crystal	space group	functional	enthalpy of formation [eV/atom]
Pb2Bi2S5	P-3m1	r2SCAN+rVV10	-0.53